Computed values

Within r²SCAN, the C(N) defect (site 1 of 4) in N₈Nb₅Ta₃ in P6̄m2, #187 (dopant: C, 4.17%) is found to have a lattice constant a of 2.968 Å, a lattice constant c of 22.33 Å, a mean distance from the doped site to its 6 nearest neighbours of 2.197 Å and a change in volume per atom of 0.138 %.
The I(Se) defect in In₂SeTe in Cm, #8 (1 out of 9) was studied in r2SCAN+D3(BJ), where its lattice constant a equals 12.04 Å, its lattice constant b equals 4.363 Å, its lattice constant c equals 4.831 Å, its mean distance from the doped site to its 3 nearest neighbours equals 3.118 Å and its change in volume per atom equals -0.199 %.
Within r²SCAN, P substituting for Sb in ZnSnSb2 in I-42d (1 in 16) (remark: doubtful: the k-mesh, or the interpolation on it, may be too coarse) is found to have a lattice constant a of 6.322 Å and a lattice constant c of 12.40 Å.
Within r²SCAN, the Pt(Cu) defect in Cu₄PdYb in F4̄3m, #216 (1 out of 16) is found to have a lattice constant a of 7.022 Å, a mean distance from the doped site to its 6 nearest neighbours of 2.544 Å and a change in volume per atom of 1.413 %.